Computed values

Task: estimate the TASK result for Si-site Al near the boundary between SiO2 and polar-face 4H-SiC (depth 3.2 Å in 4H-SiC from interface 1, Si-face (0001) 4H-SiC/SiO2, 4-fold C-coordinated site) (remark: one site in one model; shallow levels aren't counted).
Answer: stable charge across the gap of 4H-SiC -1 e